{"compound": "SiO₂(101) (α-cristobalite, single SiOH: 4.9 nm⁻²)", "system": "surface O atom (bonded to H and Si, and to Hf of the adsorbate; level with the adsorbate-free surface's top heavy atom) beside the adsorbed product of the step Hf-O-H* + AlMe3 → Hf-O-AlMe2* + CH4 (earlier: HfCl4 binds at O-H and loses Cl as HCl, then H2O replaces the grafted group's Cl with OH, releasing HCl (three times)), surface coverage 0.61 nm⁻²", "method": "HSE06 ΔSCF on r2SCAN+rVV10 geometries", "remark": "its lab check passed, but had no case like this; the product may have lower forms", "O 1s core-level binding energy (CLBE, from the surface's pre-adsorption vacuum level, aligned to one measured peak) [eV]": 540.01, "O 1s chemical shift referenced to the substrate's own O 1s line [eV]": 2.05}